DFT results

Within r²SCAN, Sc8Zr4Co2RuSnSi2 [No. 71] is found to have a computed energy gap of 0.00 eV.
CdSiN2 [No. 33] was studied in PBEsol with ACBN0's U's, where its computed Eg (ACBN0) equals 2.90 eV.
Zr4PbB2N2 [No. 187] was studied in GGA-PBEsol, where its compression modulus equals 185 GPa.
Within HSE06, MgAl2O4 [No. 74] is found to have a computed Eg^dir of 6.68 eV.